compound; space group; case; functional; remark; result
N2 adsorbed on dried amorphous SiO2, with strained, exposed Si and 1.4 free OH per nm²; -; coverage 0.69 per nm², intact; r²SCAN+rVV10; "this method missed its lab check; one small patch, and a learned potential made the glass; the surface is metastable, as it has a lower form"; adsorption energy, negative when adsorption is favourable -0.20 eV
bare (110) face of molybdenum; -; "MoO2Br2 adsorbed on a full inhibitor layer of (dimethylamino)trimethylsilane (bound by SiMe3(NMe2) → SiC5H14N* + ½ H2; 2.0 per nm²), less one molecule per cell,, 1.54 nm² cell"; optB88-vdW//r²SCAN+rVV10; not checked against measurements; molecular ΔE_ads (negative for binding) -5.35 eV
one Au atom on free-standing monolayer 1H-WSe2 with two neighbouring Se vacancies in the upper face; -; -; RPBE on r²SCAN+rVV10 geometries; the same calculation in r2SCAN+rVV10 missed its lab check; "Eb at the lowest-energy site, relative to the free atom (positive = bound) 1.97 eV; transition-state energy for penetration relative to the free atom 2.43 eV; energy relative to an adatom on the pristine sheet at its deepest site -1.71 eV; saddle-point energy for permeation through the sheet, relative to an adatom on the pristine sheet 2.69 eV"
beta-Ga2O3; C2/m; As on Ga's site, octahedral Ga site, charge +2; DFT (r2SCAN); -; "As–O distance to the 2 nearest O neighbors 1.83 Å; stretching force constant between arsenic and each of its 2 nearest oxygen atoms 9.2 eV/Å²; 3rd shortest As–O interatomic distance 1.84 Å; As–O bond-stretching force constant k (3rd closest O atom) 7.6 eV/Å²; d(As–O) for the 4th nearest O atom 1.88 Å; bond-stretching force constant k between As and its 4th closest O atom 5.8 eV/Å²"
uncovered W(100) substrate; -; one impact of a neutral 25 eV He atom, incident along the normal, on a line that passes 0.70 Å from W at the top and 1.57 Å from W 1.5 Å below the top, slab at 0 K; r²SCAN molecular dynamics; one trajectory, not a mean; "peak depth of the impinging He relative to the slab's highest atom (negative on the vacuum side) -0.43 Å; smallest projectile–W internuclear distance during the collision 1.09 Å; maximum recoil energy of any W target atom 0.84 eV"
HfO2; Pca21; Ta on Hf's site, net spin 1 μB at charge -2 and 0 μB at charge -3, in a metastable form at charge -3; DD-r²SCAN; "one charge is never the lowest (negative U); such values missed their lab check"; "Franck–Condon shift dFC in charge state -2, from the geometry of charge state -3 1.28 eV; electron–phonon coupling strength (Huang–Rhys factor) in charge state -2, from the geometry of charge state -3 48; effective mode energy in charge state -2, one-dimensional -2/-3 configuration coordinate 22 meV; Franck–Condon shift dFC in charge state -3, from the geometry of charge state -2 1.15 eV; electron–phonon coupling strength (Huang–Rhys factor) in charge state -3, from the geometry of charge state -2 55; effective mode energy in charge state -3, one-dimensional -2/-3 configuration coordinate 17 meV"
Al(CH3CH(CH3)O)(N(CH3)2)2 adsorbed on Al-terminated Al3Ti(110); -; -; detailed balance with unit sticking on r²SCAN+rVV10//rev-vdW-DF2; the same calculation in rev-vdW-DF2 missed its lab check on binding energies; "desorption rate constant at 200 °C, log10(k/s⁻¹) -12.0; desorption rate constant at 300 °C, log10(k/s⁻¹) -6.2; desorption rate constant at 400 °C, log10(k/s⁻¹) -2.1"
gaseous ZrCl3(NHMe); -; name: trichloro(methylamido)zirconium; binary-encounter-Bethe (BEB) theory on Hartree-Fock orbitals with an ωB97M-V threshold; "not checked against measurements; Hartree-Fock's electronic state may differ from DFT's"; "σ_ion (total, electron impact, 10 eV) 0.0305 Å²; σ_ion (total, electron impact, 12 eV) 0.289 Å²; σ_ion (total, electron impact, 15 eV) 1.89 Å²; σ_ion (total, electron impact, 20 eV) 6.11 Å²; σ_ion (total, electron impact, 30 eV) 11.8 Å²; σ_ion (total, electron impact, 50 eV) 16.5 Å²"
dissociation of adsorbed CH₃N into adsorbed CH₃ and an adsorbed N atom on Al-terminated γ-TiAl(110); -; -; harmonic transition-state theory on optB88-vdW//rev-vdW-DF2; "the same calculation in rev-vdW-DF2 missed its lab check on barriers; a lower minimum than the products' lies just after the saddle"; log10 of the reverse rate constant in s⁻¹ at 300 °C, per site at unit coverages -3.0
amorphous InGaZnO4; -; "O atom (of a hydroxyl; neighbours Zn at 1.96 Å (which has 4 O), Zn at 2.14 Å (5 O), Ga at 2.30 Å (6 O); H at 0.983 Å; 0.98 Å from the defect) at interstitial H (charge +1; as a hydroxyl; nearest metals Ga at 2.5 Å, Zn at 2.5 Å, Zn at 2.7 Å, Ga at 2.8 Å and Ga at 3.0 Å)"; HSE06 on r²SCAN geometries; "such values missed their lab check; a learned potential made the glass; includes a lasting rearrangement of the glass"; "NQCC C_Q for ¹⁷O -4.66 MHz; EFG asymmetry parameter η 0.71"
amorphous TiO₂ surface bearing 4.1 OH groups per nm²; -; reaction MoOF4 → MoOF3* + F*, 1.46 nm² cell; optB88-vdW//r²SCAN+rVV10; "not checked against measurements; one patch of a glass that a learned potential made"; reaction energy from the separated reactants to the adsorbed products -1.25 eV
the reaction Ir(CH3NC(CH3)NCH2)* → Ir* + CH3NC(CH3)NCH2* on Al/Ir-terminated IrAl(110); -; -; r²SCAN+rVV10//rev-vdW-DF2; this method puts whole depositions too far uphill; energy change of the surface reaction, each species adsorbed on its own 0.12 eV
gaseous CH3CH2CH2CH3; -; -; PBE0-D3(BJ); -; "electric dipole moment 0.00 D; HOMO energy (E_HOMO) -8.96 eV; calculated HOMO–LUMO energy gap 8.87 eV; zero-point vibrational energy (ZPVE) 346.6 kJ mol⁻¹; S° at 298 K 300 J/(mol K)"
layered h-AlN (constrained flat) with 25% In on the cation sublattice and the dopants successively filling adjacent c-planes; -; stress-free, Al36In12N48 cell; DFT-LDA; not checked against measurements; "a-axis length 3.417 Å; c-axis length 4.354 Å"
reaction intermediate for Si–N bond cleavage by HF₂⁻ in the SiCN cluster model Si(CH₃)₃-NHSiH₃ in aqueous solution; -; "3 further explicit waters, etchant at 1 mol/L, associative path; at this point: adduct"; B3LYP-D4/C-PCM; -; "Si–N distance to the leaving group 2.223 Å; new-bond length d(Si–F) 1.805 Å; angle between the newly bound group and the leaving group at the reaction center 176 deg"
4H-SiC; -; complex of interstitial C and interstitial C, 4H polytype, charge +2, on the C site with 4 Si at 1.88 to 1.90 Å and the C site with 4 Si at 1.89 Å; DFT (r2SCAN); such values missed their lab check; C 1s XPS binding energy shift from the pristine host (initial-state approximation, one atom 3.8 Å away from the defect center) 1.11 eV
a-HfO₂ on a-SiO₂; -; "Si atom (bonded to 3 O at 1.65 to 1.74 Å and 1 Ti at 2.61 Å; bonded to the added Ti; 1.3 Å into the amorphous SiO2 from the interface) at Ti on Hf's site (charge -4; spin moment 2 μB; at the interface) in a stack"; PBEsol ΔSCF on HSE06 geometries; "atoms' shifts narrowly missed their lab check; one small model of the interface; the mean of any spin-split line; includes a wider rearrangement of the stack; atoms move off their sites; the frozen core made Si's shifts 12% too large in test molecules"; Si 2p chemical shift from the average binding energy in the bulk-like region of the amorphous SiO₂ in the absence of the defect -2.56 eV
amorphous In-Ga-Zn-O (In:Ga:Zn = 10:1:1); -; mean spectrum of 8 random O atoms, defect-free, quenched sample 3, 1 eV broadening, energy scale calibrated to ZnO's measured peak; r²SCAN with half a core hole; "such values missed their lab check; a learned potential made the glass"; "O K-edge onset energy (σ = 0.25 Mb) 531.36 eV; E_centroid (O K-edge XAS, 528–548 eV) 538.56 eV; energy of the 1st of 3 peaks in the oxygen K-edge X-ray absorption spectrum 533.4 eV; O K-edge XAS peak position (peak 2 of 3) 535.8 eV; energy of the 3rd of 3 peaks in the O K-edge XAS spectrum 538.6 eV"
clean strained Ge(001)-(2×1), ε∥ = +1.5%; -; "reaction Si2H6(g) → SiH3* + SiH3* (dissociative adsorption; the two halves go to facing atoms of two dimer rows) at whichever two nearby dimer atoms give the lowest path (bare Ge and bare Ge), 2.64 nm² cell"; RPBE//r²SCAN+rVV10; "r2SCAN+rVV10 missed its lab check on barriers; a lower path may exist"; "activation barrier relative to the adsorbed state 1.04 eV; ETS relative to separated reactants 1.40 eV; energetic span of the reaction path (largest rise from any state to a later one) 1.40 eV"
gas-phase dissociation Zn(OH)(acac)⁺ → Zn(OH) + acac⁺ (rearranged); -; acac: acetylacetonato; ωB97M-V//ωB97X-D3(BJ); not checked against measurements; ΔE_diss(0 K) 3.80 eV
Cl at the Σ5 (310)[001] symmetric tilt grain boundary in fcc Ir; -; one solute atom per 0.94 nm²; RPBE; only its sign in r2SCAN was checked against measurements; Δ(2γ_int) per solute atom in the Rice-Wang model, solute at its most stable site on either fracture surface (negative = embrittling) -4.70 eV
the reaction PO* → O* + P* on Co/Si-terminated CoSi(100); -; -; rev-vdW-DF2; not checked against measurements; energy change of the surface reaction, each species adsorbed on its own -0.23 eV
gas-phase reaction Pt(MeCp)Me3 + H2O → PtMe3(OH) + MeCpH; -; -; transition-state theory on r²SCAN-D4//PBE0-D3(BJ); "not checked against measurements; the saddle lies below the separated products; a structure keeps a stray imaginary mode; the barrier from the reactants' complex may be much higher"; "log10 of the pseudo-first-order rate constant in s⁻¹ at 100 Pa of co-reactant and 200 °C -7.0; log10 of the pseudo-first-order rate constant in s⁻¹ at 100 Pa of co-reactant and 300 °C -4.3; log10 of the pseudo-first-order rate constant in s⁻¹ at 100 Pa of co-reactant and 400 °C -3.3"
solution-phase equilibrium [In(C₂O₄)(H₂O)₄]⁺ ⇄ [In(C₂O₄)(OH)(H₂O)₃] + H⁺ (solvent: water); -; ligand, in any protonation state: oxalate; r²SCAN-D4/SMD//B3LYP-D4 with no outer waters and a literature proton hydration energy; "the same calculation in ωB97M-V/SMD missed its lab check; the method's mean absolute error on like measurements is 4.0 log units"; acid ionization constant (pK_a) at 25 °C 0.7
Sr₂Au₆Zn₃; R-3c, no. 167; r2SCAN structure; DFT (r2SCAN); -; "ρλ along the a axis at constant λ 18.4 ×10⁻¹⁶ Ω m²; ρλ along the c axis at constant λ 16.9 ×10⁻¹⁶ Ω m²; resistivity × mean free path (constant MFP, based on direction-averaged conductivity) 17.9 ×10⁻¹⁶ Ω m²"
wurtzite GaN; -; Zn atom occupying a Ga lattice site, charge -1, no free-carrier scattering, 1e20 defects/cm³, averaged over directions; r²SCAN + T-matrix and Boltzmann transport; "this method missed its lab check on dopants that give free carriers; the defect's scattering is probably a little low"; κL (300 K, defect IFC perturbation only) 181 W/m-K
gas-phase reaction TaF4(NEtMe) → TaHF4 + MeN=CHMe; -; -; CCSD(T)//PBE0-D3(BJ); not checked against measurements; molar enthalpy of reaction, Δ_rH_m, at 298 K 201.7 kJ mol⁻¹
(0001) face of beta-Si₃N₄ bearing 6.0 NH₂ and 6.0 NH species per square nanometre; -; "N atom (in C10H24N3W; bonded to C and W; one of 2 alike) of the adsorbed product of the step N-H* + W(NtBu)2(NMe2)2 → N-W(NtBu)2(NMe2)* + HNMe2, coverage 0.67 per nm²"; HSE06 ΔSCF on r²SCAN+rVV10 geometries; "not checked against measurements; the product may have lower forms"; core-level N 1s binding-energy shift (relative to N bonded to C and W in gaseous W(NtBu)2(NMe2)2) -0.94 eV
reaction between adsorbed H₂O and one oxygen adatom forming 2 surface-bound OH species on the (111) face of platinum; -; -; RPBE//rev-vdW-DF2; the top lies below the separated reactants or products; activation energy relative to the separately adsorbed reactants 0.40 eV
amorphous InGaO_x (In/Ga = 2/1); -; O atom (bonded to 1 In and 2 Ga at 1.86 to 2.05 Å), defect-free, quenched sample 2; r²SCAN with semicore states; "such values missed their lab check; a learned potential made the glass"; NQCC C_Q for ¹⁷O 5.58 MHz
one cesium atom on an unsupported, defect-free monolayer of 1T-TiS₂; -; -; r²SCAN+rVV10; this method missed its lab check; "Eb at the lowest-energy site, relative to the free atom (positive = bound) 3.65 eV; transition-state energy for penetration relative to the free atom 4.45 eV; energy at the most stable site relative to bulk Cs -2.87 eV; transition-state energy for passing through the sheet, relative to bulk Cs 5.23 eV"
L10 PdCd; -; averaged over orientations, single crystal with fully diffuse surfaces; r²SCAN + spin-orbit coupling + a Boltzmann size-effect model; "not checked against measurements; its bulk resistivity comes from a calculation that missed its lab check"; "resistivity of a 5 nm wide square wire at 295 K 28.8 μΩ-cm; resistivity of a 10 nm wide square wire at 295 K 16.3 μΩ-cm; resistivity of a 20 nm wide square wire at 295 K 9.98 μΩ-cm; resistivity of a 50 nm wide square wire at 295 K 6.09 μΩ-cm"